First-principles data

Formula	System	Theory	Remark	Result
bare Cu(100)	Al atom (in C2H6Al; bonded to 2 C, and to 4 Cu of the surface) of the adsorbed product of the step AlMe3 → AlMe2* + Me*, coverage 0.99 per nm²	r2SCAN ΔSCF on r2SCAN+rVV10 geometries	not checked against measurements; the product may have lower forms	core-level Al 2p3/2 binding-energy shift (relative to Al bonded to 3 C in gaseous AlMe3, after adding the adsorbate-free surface's work function) -2.42 eV; initial-state part of the Al 2p3/2 shift (relative to Al bonded to 3 C in gaseous AlMe3, after adding the adsorbate-free surface's work function) 0.97 eV; final-state (screening) part of the Al 2p3/2 shift (relative to Al bonded to 3 C in gaseous AlMe3, after adding the adsorbate-free surface's work function) -3.39 eV
(0001) face of hexagonal-phase La2O3 after hydroxylation, with OH at an areal density of 10.0 nm⁻²	Al atom (in CH3AlCl; bonded to C and Cl, and to 2 O of the surface) of the adsorbed product of the step O-H* + AlMe2Cl → O-AlMeCl* + CH4, coverage 0.83 × 10¹⁴ cm⁻²	PBEsol ΔSCF on r2SCAN+rVV10 geometries	not checked against measurements; one of several forms of this termination; the surface is metastable, as it has a lower form; the product may have lower forms; a little less sure, as it converged slowly	core-level Al 2p3/2 binding-energy shift (relative to Al bonded to 2 C and Cl in gaseous AlMe2Cl) -3.33 eV